Computed values

| Formula | Symmetry | Case | Method | Remark | Result |
|---|---|---|---|---|---|
| (001) InPtSr surface | #198 | 7.0 Å slab | vdW-DF3-opt1 | - | electron work function 3.94 eV |
| Al2SSe2 | #109 | arsenic replacing sulfur, 1/6 substitution | optPBE-vdW | - | net spin magnetic moment per cell 1.003 Bohr magnetons; largest atomic spin magnetic moment 0.356 Bohr magnetons |
| Tl2NbF4 | #69 | - | PBEsol+DMFT | - | maximum long-time d-shell magnetic moment in the paramagnetic phase 0.942 Bohr magnetons; largest instantaneous d-shell magnetic moment 1.261 Bohr magnetons |
| (11-20) IrKF6 surface | #166 | 11.4 Å slab | HISS | doubtful: it includes the strain energy of another functional's geometry | surface energy 0.06 J/m² |